Calculated properties

## decomposition of chemisorbed or physisorbed SiHCl₂ to surface-bound SiHCl and Cl on Co/Si-terminated CoSi(100)
rev-vdW-DF2 results
remark: not checked against measurements
reaction energy with each species adsorbed separately: 0.13 eV

## surface reaction SiH(CH₃)₂_ads → Si(CH₃)₂_ads + H_ads on single-crystal Cu(111)
RPBE//rev-vdW-DF2 results
remark: not checked against measurements
reaction energy with each species adsorbed separately: 0.13 eV

## decomposition CH₃CHCH₂* → CH₃CHCH* + H* over Ni-terminated δ-Ni₂Si(100), indexed with b < a < c
RPBE//rev-vdW-DF2 results
remark: not checked against measurements
reaction energy with each species adsorbed separately: 0.51 eV

## surface reaction CH₃NH_ads → CH₃N_ads + H_ads on single-crystal Mo(321)
rev-vdW-DF2 results
remark: not checked against measurements
reaction energy with each species adsorbed separately: -0.50 eV

## CCHCHCC(ads) → CCHCHC(ads) + C(ads) on Rh(211)
optB88-vdW//rev-vdW-DF2 results
remark: not checked against measurements
reaction energy with each species adsorbed separately: -0.18 eV

## cyclo[CH(SiH)CHCHCHCH](a) → cyclo[CH(Si)CHCHCHCH](a) + H(a) step on a CoSi₂(111) slab with Si termination
optB88-vdW//rev-vdW-DF2 results
remark: not checked against measurements
reaction energy with each species adsorbed separately: -0.01 eV

## H-passivated Si(100)-2×1 with each dimer atom bonded to one H, reaction MoOCl4 → MoOCl3* + Cl* (opening one of the surface's Si-Si bonds), simulation cell cross-section 1.18 nm²
HSE06-D3(BJ)//r2SCAN+rVV10 results
remark: not checked against measurements; the path was followed in a higher electronic state
adsorbed-product state energy with respect to the isolated reactants: -2.37 eV

## dissociation of adsorbed AlCl3F into AlCl2F* and Cl* on Al-terminated Al3Ti(110)
rev-vdW-DF2 results
remark: this method puts whole depositions too far uphill
reaction energy with each species adsorbed separately: -0.26 eV

## (100) surface of Si₀.₅Ge₀.₅ in the 2×1 reconstruction with one H at each end of every dimer, etch step (*Ge)2(*GeH)SiH + H(g) → (*Ge)(*GeH)SiH2 + *Ge• (H• breaking the Si-Ge back bond, from the Si side), at a site with one Si that starts bonded to H at 1.49, Ge at 2.38, Ge at 2.39 and Ge at 2.45 Å, whose 2.39 Å bond breaks, 1.22 nm² cell
HSE06-D3(BJ)//r2SCAN+rVV10 with a ωB97M-V cluster correction results
remark: not checked against measurements; one random arrangement of the alloy
energy of the product state with respect to the non-interacting reactants: -1.23 eV

## scission of surface-bound Ir(CH₂CHCH₂)(CO)₂ into surface-bound Ir(CO)₂ and CH₂CHCH₂ on Ir(211)
r2SCAN+rVV10//rev-vdW-DF2 results
remark: this method puts whole depositions too far uphill
reaction energy with each species adsorbed separately: -0.78 eV

## decomposition of chemisorbed or physisorbed AlH(CH₃)Cl to surface-bound Al(CH₃)Cl and H on Al/Rh-terminated RhAl(110)
RPBE//rev-vdW-DF2 results
remark: this method puts whole depositions too far uphill
reaction energy with each species adsorbed separately: 0.03 eV

## amorphous Al₂O₃ with 7.2 OH/nm², reaction O-H* + Ru(cymene)(chd) → O-Ru(chd)(cymene·H)* (Ru(cymene)(chd) = (1,3-cyclohexadiene)(p-cymene)ruthenium), simulation cell cross-section 1.11 nm²
ωB97M-V//r2SCAN+rVV10 results
remark: not checked against measurements; one patch of a glass that a learned potential made; the slab has a lower form
adsorbed-product state energy with respect to the isolated reactants: -0.09 eV

## H transfer from adsorbed SiH₂Cl₂ to the surface, leaving adsorbed SiHCl₂, on Si-terminated C54-TiSi₂(111) already bearing 3.7 N(CH₃)₂ per square nanometer, cell cross-section 1.36 nm^2
r2SCAN+rVV10//rev-vdW-DF2 results
remark: not checked against measurements; an adsorbed state may be short-lived; it may split as it lands; the layer rearranges into a higher form than its reference, and a lower one may exist
reaction energy with each species adsorbed separately: -0.48 eV

## conversion of surface-bound cyclo[CCH(O)CHCHCHCH] to cyclo[CCCH(O)CHCHCH] by O adatoms, with OH* as co-product, on Ru(101̄1)
RPBE//rev-vdW-DF2 results
remark: not checked against measurements
reaction energy with each species adsorbed separately: 0.60 eV

## bare TiN(100) surface, reaction [C4H9S]* + Mo(cht)(CO)3 → [C4H9S]Mo(cht)(CO)2* + CO (Mo(cht)(CO)3 = tricarbonyl(cycloheptatriene)molybdenum) at a full inhibitor layer of butanethiol (bound by BuSH → C4H9S* + ½ H2; 5.6 per nm²), less one molecule per cell,, simulation cell cross-section 1.78 nm²
r2SCAN+rVV10 results
remark: not checked against measurements; a spectator ligand has slipped on or left its metal; the reference layer relaxed to a lower form
overall reaction energy, separated reactants to separated products: 2.30 eV

## the reaction CH3CHCH* → CH3CCH* + H* on Mo/Si-terminated tetragonal MoSi2(110)
rev-vdW-DF2 results
remark: not checked against measurements
reaction energy with each species adsorbed separately: -0.41 eV

## the reaction CH3Cl* → CH3* + Cl* on Al-terminated γ-TiAl(110)
r2SCAN+rVV10//rev-vdW-DF2 results
remark: not checked against measurements; the slab's lower magnetic state isn't used
reaction energy with each species adsorbed separately: -1.28 eV

## amorphous SiO2 with 4.1 OH per nm², reaction O-H* + APTES → O-Si(OEt)2(C3H8N)* + EtOH (APTES = (3-aminopropyl)triethoxysilane), 1.45 nm² cell
HSE06-D3(BJ)//r2SCAN+rVV10 results
remark: not checked against measurements; one patch of a glass that a learned potential made; the slab has a lower form
adsorbed-product state energy with respect to the isolated reactants: -1.37 eV
overall reaction energy, separated reactants to separated products: -1.09 eV
overall reaction energy, separated reactants to separated products (annealed surface): -1.27 eV
by-product desorption energy: 0.28 eV

## reaction Ta(N(CH3)2)2(NH)* → Ta(HN(CH3)2)(N(CH3)2)N* on N-terminated ε-TaN(10-11)
r2SCAN+rVV10//rev-vdW-DF2 results
remark: this method puts whole depositions too far uphill
reaction energy with each species adsorbed separately: 0.56 eV

## surface-fluorinated monoclinic ZrO₂(1̄11) (F coverage: 18.0 atoms/nm²), ligand transfer F* + Hacac → acac* + HF, which hands acac to a top Zr atom (originally bonded to 5 F and 3 O), 1.33 nm^2 surface supercell
r2SCAN+rVV10 results
remark: not checked against measurements; other bonds change too; the starting site has a lower form; the surface is metastable, as it has a lower form
overall reaction energy, separated reactants to separated products: -0.17 eV
reaction energy before product desorption, relative to the separated reactants: -0.97 eV
E_des of the gaseous product: 0.80 eV

## adsorbate-free Sb-terminated Ge(001) surface with 2×1 periodicity, reaction 2 Sb (top layer) → Sb2(g) + a dimer vacancy (desorption of a group V dimer) at the two atoms of one dimer (bare Sb and bare Sb), periodic surface cell, 2.56 nm²
rev-vdW-DF2//r2SCAN+rVV10 results
remark: not checked against measurements; for the first to leave a perfect terrace
overall reaction energy, products separated: 4.23 eV

## NH₂* + O* -> NH* + OH* on Pt (111)
RPBE//rev-vdW-DF2 results
remark: not checked against measurements
reaction energy with each species adsorbed separately: -0.08 eV

## dissociation of adsorbed Co(CO) into Co* and CO* on Co(0001)
optB88-vdW//rev-vdW-DF2 results
remark: this method puts whole depositions too far uphill
reaction energy with each species adsorbed separately: -0.10 eV

## amorphous Si₃N₄ surface with 4.3 NH₂ nm⁻² and 4.3 NH nm⁻², reaction N-H* + HfCp(NMe2)3 → N-Hf(C5H5)(NMe2)2* + HNMe2 (HfCp(NMe2)3 = (cyclopentadienyl)tris(dimethylamido)hafnium) at a full inhibitor layer of butyltrihydroxysilane (bound by Si(nBu)(OH)3 + NH2* → SiC4H11O3* + NH3; 3.4 per nm²), less one molecule per cell,, simulation cell cross-section 1.16 nm²
optB88-vdW//r2SCAN+rVV10 results
remark: not checked against measurements; its edge-sharing tetrahedra may be unusually reactive; one patch of a glass that a learned potential made; the reference layer relaxed to a lower form; the slab has a lower form
adsorbed-product state energy with respect to the isolated reactants: 0.93 eV
overall reaction energy, separated reactants to separated products: 0.61 eV

## W(110) (clean surface), reaction [S]* + Hf(OiPr)4 → OiPr* + [S]Hf(OiPr)3 (Hf(OiPr)4 = tetraisopropoxohafnium) at a full inhibitor layer of butanethiol (bound by BuSH → C4H9* + S* + ½ H2; 2.7 per nm²), less one molecule per cell,, simulation cell cross-section 1.48 nm²
r2SCAN+rVV10 results
remark: not checked against measurements
overall reaction energy, separated reactants to separated products: 3.87 eV

## the reaction Co(Me-amd)* + H* → Co* + HMe-amd* on Al/Co-terminated CoAl(110), HMe-amd: N,N'-dimethylacetamidine, Me-amd: N,N'-dimethylacetamidinate
RPBE//rev-vdW-DF2 results
remark: this method puts whole depositions too far uphill; may include the slab's own magnetism; the program warned about an electronic state
reaction energy with each species adsorbed separately: 0.42 eV

## amorphous HfO₂ with 6.7 OH/nm², reaction O-H* + ZrCp(NMe2)3 → O-Zr(C5H5)(NMe2)2* + HNMe2 (first ligand exchange), periodic surface cell, 1.19 nm²
ωB97M-V//r2SCAN+rVV10 results
remark: not checked against measurements; one patch of a glass that a learned potential made; other bonds change too
reaction energy ΔE, separated reactants → separated products: -1.49 eV
reaction energy ΔE, separated reactants → adsorbed products (before desorption): -2.18 eV
product desorption energy: 0.69 eV

## decomposition of chemisorbed or physisorbed AlClF₂ to surface-bound AlF₂ and Cl on Al/Ir-terminated IrAl(110)
RPBE//rev-vdW-DF2 results
remark: this method puts whole depositions too far uphill
reaction energy with each species adsorbed separately: 0.20 eV

## decomposition of NHN* to NH* + N* on the Mo/N-terminated (001) surface of β-Mo₂N
optB88-vdW//rev-vdW-DF2 results
remark: not checked against measurements
reaction energy with each species adsorbed separately: -1.37 eV

## Co native oxide surface model: wurtzite CoO(0001), 5.7 OH/nm², all bridging, reaction Ru(tmm)(CO)3 → Ru(tmm)(CO)2* + CO (Ru(tmm)(CO)3 = tricarbonyl(trimethylenemethane)ruthenium) at a full inhibitor layer of acetylacetone (enol) (bound by Hacac + OH* → C5H7O2* + H2O; 2.8 per nm²), less one molecule per cell,, simulation cell cross-section 1.40 nm²
r2SCAN+rVV10 results
remark: not checked against measurements
adsorbed-product state energy with respect to the isolated reactants: 0.57 eV
overall reaction energy, separated reactants to separated products: 0.79 eV

## reaction chain-C6* → CCCC* + C2* on Si-terminated tetragonal WSi2(112), chain-C6: a chain of bare carbon atoms
optB88-vdW//rev-vdW-DF2 results
remark: not checked against measurements
reaction energy with each species adsorbed separately: 1.29 eV

## H₂O_ads → OH_ads + H_ads on silicon-terminated NiSi₂(111)
rev-vdW-DF2 results
remark: not checked against measurements
reaction energy with each species adsorbed separately: -1.16 eV